Calculated properties

DFT (r2SCAN) run on inverse trirutile WCr₂O₆ (space group P4₂/mnm, tetragonal), start: r²SCAN finished: energy gap Eg of the r²SCAN calculation used as input to G₀W₀ = 1.19 eV
DFT (r2SCAN) run on MoYO₃ (space group Pnma, orthorhombic), start: r²SCAN finished: energy gap Eg of the r²SCAN calculation used as input to G₀W₀ = 1.64 eV
DFT (r2SCAN) run on spinel Ni₂GeO₄, start: r²SCAN finished: energy gap Eg of the r²SCAN calculation used as input to G₀W₀ = 2.37 eV